First-principles data

Within HSE06 (relaxed in HSE06), interstitial O in amorphous InGaZnO4 (cooled at 270 K/ps) (at a site where it rests at charge 0 as a peroxide ion, with O bonded to Zn at 2.00 Å, In at 2.07 Å, Ga at 2.30 Å, and O bonded to Ga at 1.95 Å, In at 2.31 Å, In at 2.56 Å) (remark: a learned potential made the glass; not checked against measurements, and a related check on crystals missed; the RPA puts such levels lower in energy; one site in one model; includes a lasting rearrangement of the glass) is found to have a (0/2−) defect level below the bottom of the conduction band of 1.06 eV. Within DFT-PBEsol, the band of the Si-O stretch of OH bonded to Si (mixed with the antisymmetric Mo-O stretch of O bonded to Mo and Si; Si-O stretch of O bonded to Mo and Si; the lower in wavenumber of 2 such; one mode per cell) at the reacting site after the step O-H* + O-MoCl4* → (O)2MoCl3* + HCl (earlier: MoCl5 binds at O-H and loses Cl as HCl) on amorphous SiO2 with 4.1 OH per nm² (1.5 nm² cell) (remark: one small patch, and a learned potential made the glass; the product may have lower forms) is found to have an avg. bond length (stretching bonds) of 1.628 angstrom.